First-principles data

Within HSE06, ordered MgAl₀.₅In₁.₅O₄ (No. 166) is found to have a calculated direct gap E_g,dir of 3.788 eV.

In₂SnTe (No. 122) was studied in HSE06, where its calculated direct gap E_g,dir equals 0.243 eV.

YCd2NbO6 (R3) was studied in DD-r2SCANH, where its calculated direct gap E_g,dir equals 4.918 eV.

Within HSE06, wurtzite BeO is found to have a calculated direct gap E_g,dir of 9.638 eV. Experimentally, it has a band gap of 10.6 eV.

Within SCAN0, Bi₂CaMg₂ (No. 164) (-0.75% biaxial strain parallel to (0001)) is found to have a calculated direct gap E_g,dir of 1.852 eV.

Ba₂I₂MgS₂ (No. 139) was studied in r2SCAN, where its calculated direct gap E_g,dir equals 3.164 eV.

ordered Cd₀.₇₅Hg₀.₂₅Se (No. 160) was studied in HSE06, where its calculated direct gap E_g,dir equals 0.867 eV.

Within GW (G0W0 from HSE06), cubic BaZrO3 (Pm-3m) (+2% uniaxial strain along [001], other dimensions held) is found to have a calculated direct gap E_g,dir of 5.388 eV. Experiment gives unstrained BaZrO3 (cubic perovskite, Pm-3m) a smallest direct gap of 5.3 eV (Gamma-Gamma).

ordered In₀.₄Ga₀.₂Al₀.₄As (No. 119) (lattice fixed to that of In₂GaAl₂P₅) was studied in HSE06, where its calculated direct gap E_g,dir equals 1.820 eV.

MgCaGe2P4 (I-4) was studied in r2SCAN, where its calculated direct gap E_g,dir equals 1.326 eV.

CsHIORb (No. 8) was studied in HSE06 (remark: doubtful: the cells may differ in a second way, such as a distortion that only some of them made, so their differences needn't come from the stated change), where its calculated direct gap E_g,dir equals 4.721 eV.

ordered Ba₀.₇₅Ca₀.₂₅Te (No. 65) (+2% biaxial strain parallel to (001)) was studied in GLLB-SC, where its calculated direct gap E_g,dir equals 3.176 eV.

LiRhSiTi (No. 216) was studied in DD-RSH-CAM, where its calculated direct gap E_g,dir equals 2.191 eV.

Within HSE06, Mg2CdZnSe4 (P-42m) is found to have a calculated direct gap E_g,dir of 2.648 eV.

AlF₆KRb₂ (No. 164) was studied in HSE06, where its calculated direct gap E_g,dir equals 7.381 eV.

ordered Mg₀.₅Cd₀.₅Se (No. 115) was studied in HSE06, where its calculated direct gap E_g,dir equals 2.368 eV.